CsNiWCl₆ in No. 187 by r2SCAN+U+rVV10 => total magnetic moment per atom 0.0 Bohr magnetons per atom
Mo₅Ge₃C in No. 193 by DFT-r2SCAN => total magnetic moment per atom 0.0 Bohr magnetons per atom
RbAgCuCl₃ in No. 4 by DFT-HSE06 => total magnetic moment per atom 0.0 Bohr magnetons per atom
Cr₃GeC in No. 221 by DFT-r2SCAN => total magnetic moment per atom 0.0 Bohr magnetons per atom
CaTe in P63/mmc by DFT-PBE => total magnetic moment per atom 0.0 Bohr magnetons per atom
BeF₂ in No. 71 by DFT-r2SCAN => total magnetic moment per atom 0.0 Bohr magnetons per atom
Rb₂PdAs₂ in No. 63 by DFT-PBE => total magnetic moment per atom 0.0 Bohr magnetons per atom
Cs₃FeO₃ in No. 38 by r2SCAN+rVV10 => total magnetic moment per atom 0.0 Bohr magnetons per atom